Formula & Symmetry & Functional & Density of states within about 0.4 eV of the Fermi level [states/eV per atom] \\
\hline
VTi$_2$Ta$_3$C$_6$ & P$\bar{1}$, triclinic & r2SCAN+SOC & 0.345 \\
FeHfB$_4$ & Cmmm, orthorhombic & DFT-HSE06 & 0.222 \\